crystal & space group & system & functional & volume [Å^3/atom] \\
\hline
Al4AsP2Sb & P3m1 & - & PET-OMat-S (machine-learned potential) & 23.6 \\
Cl2GaI & C2/m & under an applied pressure of 4.5 GPa & r2SCAN+rVV10 & 26.5 \\
MoNbW8 & P-1 & -3% biaxial strain parallel to (001) & r²SCAN & 15.5 \\
stannite CdCu2SiTe4 & I-42m & - & sX-LDA & 27.5 \\